DFT results

According to HSE06 on r²SCAN+rVV10 geometries, a substrate-free ZrO2 film 6 cation layers thick, cut parallel to the (110) plane of the tetragonal P42/nmc crystal (orientation referred to a 3.6 Å × 3.6 Å × 5.2 Å cell, in-plane strain ε_xx = ε_yy = -1.5%, uncovered faces) (remark: not checked against measurements) has an energy of the corresponding bulk at the same strain with respect to unstrained monoclinic (P21/c) bulk of 111.4 meV per cation. According to HSE06 on r²SCAN+rVV10 geometries, a free-standing (011) film of 8 cation layers cut from polar orthorhombic (Pca21) HfO2 (polar axis c, at +3% biaxial strain, bare, faces named by its polarization as cut) (remark: not checked against measurements) has an energy of the corresponding bulk at the same strain with respect to unstrained monoclinic (P21/c) bulk of 132.7 meV per cation. According to r²SCAN+rVV10, a vacuum-separated Hf0.5Zr0.5O2 (111) slab containing 5 cation planes and constructed from the non-centrosymmetric orthorhombic structure (space group Pca2_1) (polar axis c, Hf and Zr in alternate planes, at -3% biaxial strain, bare, faces named by its polarization as cut) (remark: not checked against measurements) has an energy of the corresponding bulk at the same strain with respect to unstrained monoclinic (P21/c) bulk of 121.1 meV per cation.